1. Ta in Im-3m, no. 229, diffusion of interstitial palladium: RPBE on r2SCAN geometries (remark: not checked against measurements; activation energies built on it missed their lab check) migration barrier in all three dimensions 0.14 eV
2. the aqueous cleavage of the Si-O bond of Si(OH)3-OH by water (helped by NH3), 3 further explicit waters, etchant at 1 mol/L, associative path: PBE0-D3(BJ)/SMD//B3LYP-D4 (remark: this method missed its lab check; the change with temperature is unreliable) log10 of the pseudo-first-order Eyring rate constant per bond in s⁻¹ at 80 °C and 1 mol/L etchant 1.8
3. Pt(CH2CHCH2)2(ads) → Pt(CH2CHCH2)(CH2CHCH)(ads) + H(ads) on Si-terminated PtSi(011), axes b < a < c, at an Si precoverage of 15.8 nm⁻², 1.58 nm² cell: harmonic transition-state theory on r2SCAN+rVV10//rev-vdW-DF2 (remark: the same calculation in rev-vdW-DF2 missed its lab check on clean surfaces' barriers; the surface itself rearranges; the layer rearranges into a higher form than its reference, and a lower one may exist; the search may have missed a lower arrangement of the layer; may be too fast, as any rise to the separated fragments isn't counted) log₁₀ of the forward rate constant k_f (s⁻¹) at 200 °C -1.6, log₁₀ of the forward rate constant k_f (s⁻¹) at 300 °C 0.9, log₁₀ of the forward rate constant k_f (s⁻¹) at 400 °C 2.7, log10 of the probability of reaction per surface impingement from the gas at 300 °C 0.0
4. vacancy on the Ga site near the interface of Al2O3 and In0.5Ga0.5As (110), 1.0 Å into the In0.5Ga0.5As from interface 1, the upper (110) face of In0.5Ga0.5As against Al2O3, at a site bonded to 3 As + 1 O: TASK (remark: one site in one model; one charge is only metastable; the defect moves or rebonds away from this site; includes a wider rearrangement of the stack; not converged with the cell's size; the same calculation in HSE06 missed its lab check) +3/+2 CTL relative to the In0.5Ga0.5As VBM -0.65 eV, +3/+1 CTL relative to the In0.5Ga0.5As VBM -0.56 eV, +2/+1 CTL relative to the In0.5Ga0.5As VBM -0.46 eV
5. the gas-phase insertion WBr5 + SiCl2 → W(SiBrCl2)Br4: PBE0-D3(BJ)//ωB97X-D3(BJ) (remark: the same calculation in ωB97M-V missed its lab check on transition metals' reaction enthalpies; strong spin-orbit coupling is left out; the bond is only partly broken in the product) heat of reaction ΔH at 298 K -173.2 kJ mol⁻¹
6. HfSSe (Se-Hf-S from the bottom) on ZrS2 bilayer in AbC BcA stacking, sites lettered from the bottom, anions in capitals, strained to a common lattice: HSE06 on r2SCAN+rVV10 geometries (remark: not checked against measurements) VBM at Γ relative to the vacuum level above -6.322 eV, layer-resolved VBM weight (layer 1, numbered bottom to top) 0.00 %, layer-resolved VBM weight (layer 2, numbered bottom to top) 100 %, vacuum-aligned CBM at M (top-side vacuum reference) -5.055 eV, contribution of layer 1 from the bottom to the conduction band minimum 86 %, contribution of layer 2 from the bottom to the conduction band minimum 14 %
7. amorphous In-Zn oxide (In:Zn = 1:5), Zn atom (with a share of the trapped electrons; neighbours O at 2.01, 2.07 and 2.09 Å; nearest metal Zn at 2.61 Å; 1.6 Å from the defect) at an O vacancy (charge 0; the missing O was bonded to 4 Zn; nearest metals Zn at 1.6 Å, Zn at 1.7 Å, Zn at 1.8 Å, Zn at 2.0 Å and Zn at 3.4 Å): DFT-r2SCAN (remark: such values missed their lab check; a learned potential made the glass) ⁶⁷Zn NMR quadrupolar coupling parameter C_Q -11.5 MHz, asymmetry parameter of the nuclear quadrupole interaction 0.15
8. Al2O3-covered Si(001), Al atom (bonded to 4 O at 1.77 to 1.87 Å and 1 P at 2.64 Å; bonded to the added P; 1.5 Å into the amorphous Al2O3 from the interface) at a Si dangling bond (backed by two Si and one O) with P in place of the Si (charge -2; 0.5 Å into the Si from the interface) in a stack: r2SCAN ΔSCF on HSE06 geometries (remark: atoms' shifts narrowly missed their lab check; one small model of the interface; includes a wider rearrangement of the stack; the defect has rebonded away from its first site; the frozen core made Al's shifts 12% off in test molecules) Al 2p BE shift (reference: mean peak position inside the amorphous Al2O3, defect absent) -2.12 eV
9. ordered Hf0.5Zr0.5O2 in Pc, no. 7, hydrogen–scandium complex (H_i–Sc_Hf), polar orthorhombic phase, Hf and Zr in alternate (001) planes, charge +1, spin 1/2, about C1 symmetry, nucleus: Hf with 7 O at 2.02 to 2.26 Å, 2.26 Å from the atom with the most spin: DD-PBE0 on HSE06 geometries (remark: the isotropic part lacks core polarization) isotropic hyperfine coupling constant of ¹⁷⁷Hf -14.5 MHz, ¹⁷⁷Hf anisotropic hyperfine parameter b (A∥ = a + 2b) -0.55 MHz
10. substitutional Zr at a lattice site 4.0 Å below the ferromagnetic Co(0001) surface: rev-vdW-DF2 height of Zr relative to the top atomic plane of the clean surface -3.91 Å, shift of Zr from its lattice site 0.06 Å, shortest Zr–Co distance 2.54 Å, atoms-in-molecules (AIM) charge of zirconium 1.27 e, change in the slab's total magnetization -4.3 μB, maximum relaxation distance of any host atom 0.18 Å
11. indium gallium oxide (amorphous, 1 In per 1 Ga), O atom (bonded to 3 In and 1 Ga; 3.65 Å from the defect) at an O vacancy with one H 3.2 Å away (charge -1; as H on metal; the missing O was bonded to 1 In and 2 Ga; the metals nearest to the vacant site are In at 1.7 Å, Ga at 1.7 Å, Ga at 2.2 Å, Ga at 2.6 Å and Ga at 3.5 Å): LAK on r2SCAN geometries (remark: such values missed their lab check; a learned potential made the glass; metals trap two of the electrons, and in HSE06 such forms are almost never as stable as charge +1; includes a lasting rearrangement of the glass) nuclear quadrupole coupling constant C_Q of ¹⁷O 2.62 MHz
12. a-In–Ga–Zn–O with cation ratio In:Ga:Zn = 3:1:1, In atom (with a share of the trapped electrons; neighbours O at 2.17, 2.28, 2.36, 2.36 and 2.37 Å; nearest metal In at 2.85 Å; 2.47 Å from the defect) at interstitial H (charge -1; as a hydroxyl; nearest metals Zn at 2.3 Å, In at 2.5 Å, Zn at 2.5 Å, In at 2.7 Å and In at 3.0 Å): HSE06 ΔSCF on r2SCAN geometries (remark: not checked against measurements; a learned potential made the glass; metals trap two of the electrons, and in HSE06 such forms are almost never as stable as charge +1; without the cell's charged background, about 0.2 eV higher per unit of positive charge) In 3d core-level binding energy shift relative to the In average in the defect-free film 0.04 eV
13. antiferrodistortive SrTiO3, cobalt substituting for titanium, charge 0, spin 1/2, about C1 symmetry, nucleus: O with 1 Ti at 1.93 Å, 1 Co at 1.94 Å and 4 Sr at 2.66 to 2.78 Å, 1.94 Å from the atom with the most spin: r2SCAN on HSE06 geometries (remark: some of the distortion may be the host's own; in a test radical the isotropic part was over 25% off the all-electron value) ¹⁷O isotropic hyperfine coupling constant -3.30 MHz, electron–nuclear dipolar coupling constant T for ¹⁷O (A∥ = A_iso + 2T) -4.71 MHz
14. ZrO2:Nd (Pca2₁, 6.25% cation-site substitution, 1.56% of O sites vacant for charge balance), (111) film at -2% biaxial strain, one quasi-random Zr30Nd2O63 cell, lowest unconstrained path found for polarization reversal in 32 formula units: DFT-PBEsol (remark: not checked against measurements) ΔE_sw (switching barrier) 26.6 meV per formula unit
15. β-Ga2O3 in C2/m, no. 12, selenium substituting for oxygen, on the O site with 3 Ga neighbours at a mean 1.91 Å, net spin 1 μB at charge +1 and 0 μB at charge 0: HISS (remark: one charge is never the lowest (negative U); the host also self-traps holes; such values missed their lab check) emission bandwidth at 0 K for hole capture by a center of charge 0 0.47 eV
16. a shorted capacitor of polar (Pca21) HfO2 (001) between O-ended IrO2(100) electrodes, 8 cation planes thick, rutile IrO2 strained to fit the film, abrupt single-domain model, polarization counted from cubic fluorite, polarized from bottom to top, with one O moved from the film's outermost layer into the electrode at the top interface, one per 79 Å², neutral cell: spin-polarized r2SCAN+rVV10 on geometries relaxed without spin (remark: the same calculation in r2SCAN+rVV10 missed its lab check; the electrode is strained by up to 5.1%; the film became distorted at an interface) energy change on moving that oxygen atom into the electrode 6.10 eV